DFT results

r2SCAN+rVV10 gives the band of the umbrella of CH3 bonded to In (2 modes per cell) at the reacting site after the step Hf-O-H* + InMe3 → Hf-O-InMe2* + CH4 (earlier: HfCl4 binds at O-H and loses Cl as HCl, then H2O replaces the grafted group's Cl with OH, releasing HCl (three times)) on α-cristobalite SiO2(101) with 4.9 single silanols per nm² (1.6 nm² cell) (remark: not checked against measurements; the product may have lower forms) an infrared intensity (per cell, field normal to the surface) of 0.3 km/mol.